Calculated properties

Compound & System & Theory & Remark & Result \\
\hline
initially unpassivated copper (111) surface with hydrogen adsorbed to an areal density of 4.6 atoms/nm² & reaction 1/2 H2(g) → H(surface), 0.66 nm² surface cell & RPBE//r2SCAN+rVV10 & r2SCAN+rVV10 missed its lab check & mean differential reaction energy over the range from zero to this coverage -0.07 eV; mean energy change of the reaction on going from 1.5 nm⁻² to this coverage -0.08 eV \\
initially unpassivated tungsten (110) surface with oxygen adsorbed to an areal density of 4.7 atoms/nm² & reaction 1/2 O2(g) → O(surface), 0.85 nm² surface cell & RPBE//r2SCAN+rVV10 & r2SCAN+rVV10 missed its lab check & mean differential reaction energy over the range from zero to this coverage -3.84 eV; mean energy change of the reaction on going from 3.5 nm⁻² to this coverage -3.71 eV \\
restructured clean β-Si3N4(0001) after N-to-F exchange of 0.7 N nm⁻² at 3 F per N removed & reaction N(surface) + 3 HF(g) → 3 F(surface) + NH3(g), 1.50 nm² surface cell & RPBE//r2SCAN+rVV10 & not checked against measurements; a rebuilt layer, which a real surface needn't reach; its edge-sharing tetrahedra may be unusually reactive & mean differential reaction energy over the range from zero to this coverage -7.04 eV \\
initially bare NiAl(110), after adsorbing 17.3 Cl per nm² & reaction 1/2 Cl2(g) → Cl(surface), 0.92 nm² cell & rev-vdW-DF2//r2SCAN+rVV10 & r2SCAN+rVV10 missed its lab check; a rebuilt layer, which a real surface needn't reach & mean differential reaction energy over the range from zero to this coverage -1.79 eV; mean energy change of the reaction on going from 13.0 nm⁻² to this coverage -1.53 eV \\
initially unpassivated molybdenum (100) surface with fluorine adsorbed to an areal density of 2.5 atoms/nm² & reaction F(g) → F(surface), 0.79 nm² surface cell & rev-vdW-DF2//r2SCAN+rVV10 & r2SCAN+rVV10 missed its lab check; a rebuilt layer, which a real surface needn't reach; r2SCAN+rVV10's magnetism here may be an artefact & mean differential reaction energy over the range from zero to this coverage -5.47 eV \\
initially unpassivated aluminum (110) surface with oxygen adsorbed to an areal density of 4.4 atoms/nm² & reaction H2O(g) → O(surface) + H2(g), 0.90 nm² surface cell & r2SCAN+rVV10 & this method missed its lab check; a rebuilt layer, which a real surface needn't reach & mean differential reaction energy over the range from zero to this coverage -2.08 eV \\
hydroxylated wurtzite ZnO(0001), with 5.6 bridging OH per nm², after replacing 1.8 OH per nm² by Cl & reaction OH(surface) + 1/2 Cl2(g) → Cl(surface) + 1/2 O2(g) + 1/2 H2(g), 1.08 nm² cell & r2SCAN+rVV10 & not checked against measurements; a rebuilt layer, which a real surface needn't reach; the polar slab has an unscreened field & mean differential reaction energy over the range from zero to this coverage 0.38 eV \\
O-precovered Ru(0001) (θ_O = 0.25 ML, hcp hollows, 2×2) with F adsorbed at 11.9 atoms/nm² & reaction HF(g) → F(surface) + 1/2 H2(g), 1.01 nm² surface cell & r2SCAN+rVV10 & this method missed its lab check; a rebuilt layer, which a real surface needn't reach & mean differential reaction energy over the range from zero to this coverage 0.00 eV \\
aminated (001) surface of monoclinic HfO2, bearing bridging NH2 and OH at 3.8 and 3.8 nm⁻², respectively, after adsorbing 1.9 HCl per nm² & reaction HCl(g) → HCl(surface, split or whole), 1.05 nm² surface cell & r2SCAN+rVV10 & not checked against measurements; a rebuilt layer, which a real surface needn't reach; the starting surface has a lower form & mean differential reaction energy over the range from zero to this coverage -1.96 eV; mean energy change of the reaction on going from 0.9 nm⁻² to this coverage -1.99 eV \\
initially clean Si(100)-p(2×2) with buckled dimers after adsorption of 6.8 F atoms per nm² & reaction HF(g) → F(surface) + 1/2 H2(g), 1.18 nm² surface cell & HSE06//r2SCAN+rVV10 & r2SCAN+rVV10 missed its lab check on metals & mean differential reaction energy over the range from zero to this coverage -1.87 eV \\
initially bare TiN(100), after adsorbing 8.4 Br per nm² & reaction Br(g) → Br(surface), 0.71 nm² cell & RPBE//r2SCAN+rVV10 & not checked against measurements & mean differential reaction energy over the range from zero to this coverage -2.23 eV \\
initially clean amorphous Al2O3 after adsorption of 2.7 HF/nm² & reaction HF(g) → HF(surface, split or whole), 1.11 nm² surface cell & RPBE//r2SCAN+rVV10 & not checked against measurements; a rebuilt layer, which a real surface needn't reach; one patch of a glass that a learned potential made & mean differential reaction energy over the range from zero to this coverage -1.85 eV; mean energy change of the reaction on going from 0.9 nm⁻² to this coverage -1.62 eV \\
HCl/anatase-TiO2(101) (coverage 5.2 nm⁻², clean starting surface) & reaction HCl(g) → HCl(surface, split or whole), 1.16 nm² surface cell & RPBE//r2SCAN+rVV10 & not checked against measurements & mean differential reaction energy over the range from zero to this coverage -0.49 eV; mean energy change of the reaction on going from 3.4 nm⁻² to this coverage -0.54 eV \\
pristine AlN(10-10) after adsorption of 6.5 HCl/nm² & reaction HCl(g) → HCl(surface, split or whole), 0.93 nm² surface cell & r2SCAN+rVV10 & not checked against measurements & mean differential reaction energy over the range from zero to this coverage -3.25 eV; mean energy change of the reaction on going from 4.3 nm⁻² to this coverage -2.60 eV \\
hydroxylated monoclinic ZrO2 (-111) slab, 4.5 bridging OH per nm², 0.8 OH per nm² replaced by Cl & reaction OH(surface) + 1/2 Cl2(g) → Cl(surface) + 1/2 O2(g) + 1/2 H2(g), 1.33 nm² surface cell & RPBE//r2SCAN+rVV10 & not checked against measurements & mean differential reaction energy over the range from zero to this coverage 0.91 eV \\
initially unpassivated rhodium (111) surface with hydrogen adsorbed to an areal density of 16.1 atoms/nm² & reaction H(g) → H(surface), 0.75 nm² surface cell & r2SCAN+rVV10 & this method missed its lab check; r2SCAN+rVV10's magnetism here may be an artefact & mean differential reaction energy over the range from zero to this coverage -2.93 eV \\
initially bare Si0.5Ge0.5(100), with buckled dimers (p(2×2)), after adsorbing 9.8 Br per nm² & reaction 1/2 Br2(g) → Br(surface), 1.23 nm² surface cell & r2SCAN+rVV10 & this method missed its lab check on metals; a rebuilt layer, which a real surface needn't reach; one random arrangement of the alloy & mean differential reaction energy over the range from zero to this coverage -1.74 eV; mean energy change of the reaction on going from 8.2 nm⁻² to this coverage -0.92 eV \\
fluorinated bixbyite In2O3(111) with 3.4 bridging F/nm², after substituting 2 F for each of 1.7 O/nm² & reaction O(surface) + 2 HF(g) → 2 F(surface) + H2O(g), 1.78 nm² surface cell & rev-vdW-DF2//r2SCAN+rVV10 & not checked against measurements & mean differential reaction energy over the range from zero to this coverage -1.19 eV; mean energy change of the reaction on going from 1.1 nm⁻² to this coverage -1.26 eV \\
initially clean Ge(100)-p(2×2) with buckled dimers after adsorption of 12.5 Br atoms per nm² & reaction 1/2 Br2(g) → Br(surface), 1.28 nm² surface cell & RPBE//r2SCAN+rVV10 & r2SCAN+rVV10 missed its lab check on metals; a rebuilt layer, which a real surface needn't reach & mean differential reaction energy over the range from zero to this coverage -0.95 eV; mean energy change of the reaction on going from 9.4 nm⁻² to this coverage -0.63 eV \\
initially clean NiSi(010) (Pnma setting, b the shortest axis) after adsorption of 0.9 I/nm² & reaction 1/2 I2(g) → I(surface), 1.13 nm² surface cell & rev-vdW-DF2//r2SCAN+rVV10 & not checked against measurements; the starting surface has a lower form & mean differential reaction energy over the range from zero to this coverage -1.61 eV \\
initially unpassivated nickel (111) surface with sulfur adsorbed to an areal density of 19.2 atoms/nm² & reaction 1/2 S2(g) → S(surface), 0.62 nm² surface cell & rev-vdW-DF2//r2SCAN+rVV10 & r2SCAN+rVV10 missed its lab check; a rebuilt layer, which a real surface needn't reach; its electronic state is in doubt & mean differential reaction energy over the range from zero to this coverage -1.88 eV; mean energy change of the reaction on going from 14.4 nm⁻² to this coverage -1.50 eV \\
initially bare Ir(100), after adsorbing 13.6 H per nm² & reaction H(g) → H(surface), 1.18 nm² cell & RPBE//r2SCAN+rVV10 & r2SCAN+rVV10 missed its lab check & mean differential reaction energy over the range from zero to this coverage -2.82 eV \\
rearranged form of bare β-Ga2O3(010), after replacing 5.1 O per nm² by 2 Br each & reaction O(surface) + 2 HBr(g) → 2 Br(surface) + H2O(g), 1.37 nm² cell & r2SCAN+rVV10 & not checked against measurements; a rebuilt layer, which a real surface needn't reach & mean differential reaction energy over the range from zero to this coverage -2.04 eV; mean energy change of the reaction on going from 2.9 nm⁻² to this coverage -1.19 eV \\
initially bare MgO(100), after replacing 5.7 O per nm² by 2 F each & reaction O(surface) + F2(g) → 2 F(surface) + 1/2 O2(g), 1.41 nm² surface cell & HSE06//r2SCAN+rVV10 & not checked against measurements; a rebuilt layer, which a real surface needn't reach & mean differential reaction energy over the range from zero to this coverage -5.43 eV \\
initially unpassivated platinum (111) surface with hydrogen adsorbed to an areal density of 1.2 atoms/nm² & reaction 1/2 H2(g) → H(surface), 0.80 nm² surface cell & rev-vdW-DF2//r2SCAN+rVV10 & r2SCAN+rVV10 missed its lab check; r2SCAN+rVV10's magnetism here may be an artefact & mean differential reaction energy over the range from zero to this coverage -0.51 eV \\